Q: What does r²SCAN give for Mg4Pd5Sn (P4/mmm)?
A: The plasma frequency is 6.35 eV, the rms Fermi velocity is 8.38 ×10⁵ m/s, the resistivity times mean free path is 10.6 ×10⁻¹⁶ Ω m², the lowest plasma frequency is 5.87 eV, the highest plasma frequency is 6.58 eV and the resistivity times mean free path along best axis is 9.62 ×10⁻¹⁶ Ω m².

Q: What does r²SCAN give for B4 Rh1 Y1 (I4/mmm, tetragonal)?
A: The unscreened plasma energy of free electrons is 2.73 eV, the least unscreened plasma energy over polarisations is 1.95 eV, the lowest plasmon is 18.68 eV, the sunlight absorbed by an opaque piece is 51 %, the daylight through a 10 nm film is 26 % and the width of hyperbolic range is 0.00 eV.

Task: estimate the r²SCAN result for Cu2 In2 Pd1 Pt1 Ti2 (P-4m2, tetragonal) (remark: metallic, and in good metals electrons carry most of the heat).
Answer: bulk over shear modulus 4.68, longitudinal sound speed 4.47 km/s, transverse sound speed 1.82 km/s, mean sound speed 2.06 km/s, Debye temperature 245 K and minimum lattice thermal conductivity 0.72 W/(m K)

Task: estimate the r²SCAN result for Al5 Au13 (C2/m, monoclinic).
Answer: states at the Fermi level per eV per atom of its element (Au 5d) 0.080 and states at the Fermi level per eV per atom of its element (Al 3p) 0.33

Q: What does r2SCAN+U give for Ni1 O9 Rh2 Sr3 (P-3m1, trigonal)?
A: The theoretical band gap is 0.0 eV.

Task: estimate the r2SCAN+rVV10 result for Sr10In2N3 (C2/m).
Answer: net magnetic moment 0.1 μB/atom

Q: What does r²SCAN give for Co2 Ge1 (P4/nmm, tetragonal)?
A: The field gradient Vzz (Ge) is -4.28 ×10²¹ V/m², the field gradient's asymmetry (Ge) is 0.00, the quadrupole coupling size (Ge) is 20.3 MHz and the highest NQR line (Ge) is 3.38 MHz.

Task: estimate the r2SCAN shifted to the HSE06 gap result for Cu1 Lu1 O3 (Pnma, orthorhombic).
Answer: theoretical onset above band gap 0.18 eV, onset of direct absorption at 10 per μm 2.07 eV, direct absorption at 589 nm 15 per μm and efficiency of an ideal solar cell 0.5 μm thick by direct absorption 23.8 %

Task: estimate the r²SCAN result for Ga13 Ru2 (P-1, triclinic).
Answer: nearest neighbours (Ru–Ga) 2.44 Å and nearest neighbours (Ga–Ga) 2.55 Å

Q: What does r2SCAN shifted to the HSE06 gap give for Ag1 O2 Pt1 (P2/m, monoclinic)?
A: The theoretical onset above band gap is 0.30 eV, the onset of direct absorption at 10 per μm is 2.60 eV, the direct absorption at 589 nm is 3.8 per μm and the efficiency of an ideal solar cell 0.5 μm thick by direct absorption is 19.2 %.

Task: estimate the r²SCAN result for Ca2 S3 Sr1 (Immm, orthorhombic).
Answer: volume 25 Å³/atom

Q: What does r2SCAN+rVV10 give for Fe3 Se1 Te2 (Cmm2, orthorhombic)?
A: The electron mass (along a) is 1.9 m_e, the electron mass (along b) is 4.5 m_e and the electron mass (along c) is 30 m_e.

Q: What does r²SCAN give for As1 Ge1 Pd4 (Pnma, orthorhombic)?
A: The resistivity times mean free path along worst axis is 25.9 ×10⁻¹⁶ Ω m².

Q: What does r²SCAN give for Mg1 O12 Rh3 Y4 (P-1, triclinic)?
A: The net magnetic moment is 0.1 μB/atom.

Task: estimate the r2SCAN+rVV10 result for YAlSe3 (Cmc21).
Answer: mean Bader basin volume (Y) 15.1 Å³, mean Bader basin volume (Al) 6.5 Å³ and mean Bader basin volume (Se) 38.5 Å³

Q: What does r²SCAN give for In2 Pd4 Sr3 (C2/m, monoclinic)?
A: The nearest neighbours (Pd–In) is 2.69 Å and the nearest neighbours (Sr–Pd) is 3.11 Å.